SnAu8Si (#111) was studied in HSE06 (remark: doubtful: the cell and its end members may not have kept one structure), where its energy of mixing from Au4Si and Au4Sn in the I-42m structure equals 5.855 meV/atom.